Calculated properties

Compound & Space group & System & Method & Remark & Result \\
\hline
the gas-phase reaction H2O + Si(OCH3)(OSiH3)3 → Si(OH)(OSiH3)3 + CH3OH & - & second reactant: a molecular model of a methoxy group; surface modeled: silica & ωB97X-D3(BJ) & - & activation entropy at 298 K and 1 bar relative to the separated reactants on the singlet surface -185.6 J/(mol K); zero-point energy correction to the activation enthalpy from separated reactants (singlet pathway) 10.6 kJ/mol \\
dissociation of adsorbed Ti(C₂H₅)Br₃ into Ti(C₂H₄)Br₃* and H* on Al-terminated Al₃Ti(110) & - & - & rev-vdW-DF2 & this method missed its lab check & E_a from the adsorbed reactant 1.47 eV \\
*SiFCH₃ → *SiCH₃ + *F on the Ni/Si-terminated NiSi(111) facet & - & - & rev-vdW-DF2 & - & Si-F bond length in the transition state (breaking bond) 2.01 Å; imaginary frequency of the transition state (magnitude, rigid slab) 117 cm-1; q_ads(TS), net Bader charge -0.52 e; zero-point energy correction to the forward activation energy -0.02 eV \\
electron-induced dipolar dissociation (DD) of an isolated Rh(SiH₃) molecule into Rh⁺ and [SiH₃]⁻ & - & - & B2GP-PLYP-D3(BJ)//ωB97X-D3(BJ) & not checked against measurements; an atom's spin-orbit lowering may be too small & 0 K thermochemical threshold energy 8.99 eV \\
bare rutile TiO2(110) & - & ordered monolayer of the phosphonic acid C12H27O3P (R-PO(OH)2 → RPO3H* + H*, R = dodecyl, H* on a surface anion), molecular coverage 2.61 nm⁻², 1 per periodic cell & optB88-vdW on rev-vdW-DF2 geometries & not checked against measurements; sensitive to the slab's thickness & reaction energy per molecule relative to the uncoated surface and gas-phase molecules (negative = favorable) -4.03 eV \\
bare (110)-oriented molybdenum surface & - & surface Mo atom (bonded to 10 Mo, and to F and W of the adsorbate; level with the adsorbate-free surface's top heavy atom; one of 2 alike) beside the adsorbed product of the step WF6 → WF5* + F*, coverage = 0.89/nm2 & r2SCAN on r2SCAN+rVV10 geometries & the product may have lower forms & initial-state Bader charge of Mo (no core hole) 0.19 e; Q_Bader of Mo (final state, incl. core-hole charge) -0.27 e \\
monoclinic ZrO2 & P21/c & interstitial F next to interstitial H, charge 0, C1 symmetry, local vibrational mode: the highest of 2, mainly a stretch of O-H & DFT-r2SCAN & the structure may be metastable in r2SCAN & fraction of the mode's kinetic energy localized on the defect's H atom 0.94; mode kinetic energy fraction on O at 0.97 Å from the defect's H 0.06 \\
Nb(110) with a terrace Br coverage of 0.8 nm⁻² & - & etch step *Nb + *Br → NbBr(g) (the Nb is an adatom, and takes Br from the terrace), 1.23 nm² slab cell & transition-state theory on r2SCAN+rVV10 & not checked against measurements; the products lie above the transition state; the saddle may be that of another motion & log10 of the rate constant of the barrier-crossing step at 25 °C, with k in s⁻¹ 5.0; log10 of the rate constant of the barrier-crossing step at 250 °C, with k in s⁻¹ 8.2; log10 of the rate constant of the barrier-crossing step at 600 °C, with k in s⁻¹ 9.9 \\